Simulation summary

crystal	symmetry	functional	result
Rb$_2$Ga$_2$O(OH)$_6$	Aea2	r2SCAN	density of states effective mass for electrons 0.45 m_e; CB effective density of states at room temperature 7.6e+18 per cm³; energy separation to the next conduction band 1.38 eV; m$_h$* 18 m_e; density-of-states mass m$_d$* for holes 23 m_e; effective density of states in the valence band at room temperature 2.7e+21 per cm³
Rh4SnSb	Cmcm	r2SCAN	hyperbolic window width 0.00 eV; ⟨ε$_2$^inter⟩ (800–2500 nm) 39
Sn2GeF6	P-1	r2SCAN	shortest Ge–F distance 1.86 angstrom; shortest Sn–F distance 2.05 angstrom
La$_6$Ir$_3$Pt	P2$_1$/m	r2SCAN	Fermi-level DOS projected onto La 5d orbitals (per eV per La atom) 0.65; Fermi-level DOS projected onto La 4f orbitals (per eV per La atom) 0.063; Fermi-level DOS projected onto Ir 5d orbitals (per eV per Ir atom) 0.12; Fermi-level DOS projected onto Pt 5d orbitals (per eV per Pt atom) 0.11
BaCd$_2$Sb$_2$	P$\bar{3}$m1	r2SCAN+rVV10	DOS at the Fermi level (SOC included) 0.003 per eV per atom
La$_2$Pd$_4$Si$_3$P	P4mm	r2SCAN	⟨V$_{Bader}$⟩(La) 20.4 Å³; ⟨V$_{Bader}$⟩(Pd) 18.6 Å³; ⟨V$_{Bader}$⟩(Si) 15.5 Å³; ⟨V$_{Bader}$⟩(P) 19.4 Å³
Ca$_3$P$_2$	Ia$\bar{3}$	r2SCAN + SOC	valence-band spin splitting Δ$_v$ 0.00 meV; α (VB spin splitting) 0.00 eV Å; energy separation of the spin-split conduction bands 0.00 meV; conduction-band spin-splitting coefficient α 0.00 eV Å
TlPuO(AsO$_4$)	C2/c	r2SCAN+U	magnetic polarization J 0.35 T